Calculated properties

orthorhombic ordered Ga0.5Al0.5BP2 (space group Amm2, no. 38), (001)-plane biaxial strain: -3% | r2SCAN meta-GGA (remark: without LO-TO splitting) | highest Γ-point phonon frequency 705 cm-1
rhombohedral ordered CaMg1.5Zn0.5 (space group R-3m, no. 166) | r²SCAN+D4 | enthalpy of formation -0.1 eV per atom